DFT results

Formula & Space group & Functional & Result \\
\hline
MoNbS$_{3}$Se & P3m1, no. 156 & SCAN+rVV10 & heat of formation -1.04 eV/atom \\
ZnLiP & P6$_{3}$mc, no. 186 & r²SCAN & CBM effective mass 0.23 m0 \\